When Li4OI2 (space group I4/mmm) is calculated with DFT (LDA), the bulk modulus B0 is 29 GPa.
We ran DFT-PBEsol on Zr3Mo2 (space group R-3m) and found that its bulk modulus B0 is 138 GPa.
We ran HISS on AcLuTe3 (space group Cmcm) and found that its bulk modulus B0 is 52 GPa.
When LiSr2AuO4 (space group P4/mmm) is calculated with SG4, the bulk modulus B0 is 95 GPa.
We ran DFT-HSE06 on Co2PtAl3 (space group P4/mmm) and found that its bulk modulus B0 is 203 GPa.
We ran PBE0-1/3 on BaB2ZrS3O3 (space group P1) and found that its bulk modulus B0 is 54 GPa.
We ran DFT-PBEsol on In2AlGaTe3Se (space group Cm) and found that its bulk modulus B0 is 24 GPa.
When In2ZnZrN4 (space group Pm) is calculated with MACE-MPA-0 (machine-learned potential), the bulk modulus B0 is 115 GPa.
When Cs2KRbCa4Sb4 (space group I4mm) is calculated with optB88-vdW, the bulk modulus B0 is 19 GPa.
We ran DFT-r2SCAN on Ba2SrS3 (space group P-3m1) and found that its bulk modulus B0 is 47 GPa.
When BaPb2MgO (space group P4/mmm) is calculated with DFT-r2SCAN, the bulk modulus B0 is 45 GPa.
When HfPdIn2 (space group P4/mmm) is calculated with rev-vdW-DF2, the bulk modulus B0 is 110 GPa.